Calculated properties

Task: estimate the BEEF-vdW result for a neutral Pd vacancy (site 2 of 2) in Pd2AgB (R3m) (28-atom cell, from the pure elements) (remark: doubtful: it includes the strain energy of another functional's geometry).
Answer: formation energy 1.78 eV

Q: What does DFT-PBEsol give for a neutral missing C atom (v_C) in CGe3Sn2 (Cm, no. 8) (30-atom cell, from the pure elements)?
A: The formation energy is -1.95 eV.

Task: estimate the PET-OMat-S (machine-learned potential) result for a neutral Sn-on-Ta antisite in TaSnSSe3 (P3m1) (24-atom cell, from the pure elements) (remark: doubtful: it includes the strain energy of another functional's geometry).
Answer: formation energy 1.67 eV

Q: What does hybrid DFT (HSE06) give for a neutral Si vacancy (site 4 of 5) in GeSi11 (P31m) (36-atom cell, Ge-rich) (remark: doubtful: it includes the strain energy of another functional's geometry)?
A: The formation energy is 4.29 eV.

Task: estimate the SCAN+rVV10 result for a neutral Sb antisite on the Zr site (Sb_Zr) (5-fold site) in Sb3Zr5 (P63/mcm, no. 193) (48-atom cell, Sb-rich) (remark: doubtful: it includes the strain energy of another functional's geometry).
Answer: formation energy -1.75 eV

Task: estimate the DFT-PBEsol result for a neutral Ti antisite on the Ba site (Ti_Ba) in Ba2O6RuTi (P4/mmm, no. 123) (30-atom cell, from the pure elements) (remark: doubtful).
Answer: formation energy 2.20 eV

Q: What does DFT (LDA) give for a neutral Pd antisite on the Nb site (Pd_Nb) (site 2 of 4) in IrNb4Pd3Si4 (Pm, no. 6) (24-atom cell, from the pure elements) (remark: doubtful: it includes the strain energy of another functional's geometry)?
A: The formation energy is 0.95 eV.

Q: What does rev-vdW-DF2 give for a neutral missing Pt atom (v_Pt) in BiHf6Pt (Pm-3, no. 200) (32-atom cell, from the pure elements) (remark: doubtful: it includes the strain energy of another functional's geometry)?
A: The formation energy is 5.45 eV.

Q: What does hybrid DFT (HSE06) give for a neutral Se-on-Si antisite in Ba2SiSe5 (Cm) (32-atom cell, from the pure elements) (remark: doubtful: it includes the strain energy of another functional's geometry)?
A: The formation energy is 3.06 eV.

Task: estimate the SevenNet-0 (machine-learned potential) result for a neutral missing Pd atom (v_Pd) in AgAuPd2Sc4 (R-3m, no. 166) (32-atom cell, from the pure elements).
Answer: formation energy 1.96 eV

Task: estimate the vdW-DF3-opt2 result for neutral H at an interstitial site (H_i) in In2N6Sc3Y (P-3m1, no. 164) (36-atom cell, from the pure elements) (remark: doubtful: it includes the strain energy of another functional's geometry).
Answer: formation energy 1.23 eV

Task: estimate the MACE-MPA-0 (machine-learned potential) result for a neutral missing Zr atom (v_Zr) (site 3 of 3) in CO3Zr8 (C2/m, no. 12) (36-atom cell, from the pure elements).
Answer: formation energy 2.91 eV

Q: What does DFT-PBEsol give for a neutral missing Te atom (v_Te) (site 1 of 3) in Cd7S3SeTe3 (R3m, no. 160) (42-atom cell, from the pure elements)?
A: The formation energy is 1.95 eV.

Q: What does DFT-PBEsol give for a neutral Cu interstitial in GaAlSb2 (R3m) (32-atom cell, from the pure elements)?
A: The formation energy is 1.37 eV.

Task: estimate the PET-OMat-S (machine-learned potential) result for a neutral missing Fe atom (v_Fe) in Fe3Hf2Sn (P63/mmc, no. 194) (36-atom cell, from the pure elements).
Answer: formation energy 1.89 eV

Task: estimate the SevenNet-l3i5 (machine-learned potential) result for a neutral C vacancy (site 1 of 2) in Ge6C (R3m) (42-atom cell, C-rich).
Answer: formation energy -2.51 eV

Task: estimate the DFT-PBEsol result for a neutral missing Fe atom (v_Fe) in Fe12Pd3Pt (Im-3m, no. 229) (32-atom cell, from the pure elements).
Answer: formation energy 1.61 eV

Q: What does MACE-MPA-0 (machine-learned potential) give for a neutral missing In atom (v_In) (next to 3 Ga, 2 In and 7 Mg) in Ga2In3Mg4 (C2/m, no. 12) (36-atom cell, from the pure elements)?
A: The formation energy is 0.61 eV.

Task: estimate the r2SCAN+SOC result for a neutral Ga vacancy in ZrRuCoGa (F-43m) (32-atom cell, from the pure elements).
Answer: formation energy 4.51 eV

Task: estimate the hybrid DFT (HSE06) result for a neutral missing Ti atom (Va_Ti) (site 2 of 2) in C3Ti3V (Cmcm, no. 63) (28-atom cell, from the pure elements) (remark: doubtful: it includes the strain energy of another functional's geometry).
Answer: formation energy 7.69 eV

Q: What does DFT (r2SCAN) give for a neutral missing Ta atom (v_Ta) in Co2MnTa (Fm-3m, no. 225) (32-atom cell, from the pure elements)?
A: The formation energy is 4.34 eV.

Q: What does BLYP give for a neutral missing Ge atom (v_Ge) in GaGeLaZn2 (P4/nmm, no. 129) (40-atom cell, from the pure elements) (remark: doubtful: it includes the strain energy of another functional's geometry)?
A: The formation energy is 0.45 eV.

Task: estimate the DFT (LDA) result for a neutral Li vacancy in Li2HgHF6 (C2/m) (30-atom cell, from the pure elements) (remark: doubtful: it includes the strain energy of another functional's geometry).
Answer: formation energy 7.03 eV

Task: estimate the DFT-PBEsol result for a neutral missing Li atom (v_Li) in tavorite FFeLiO4S (32-atom cell, from the pure elements).
Answer: formation energy 2.20 eV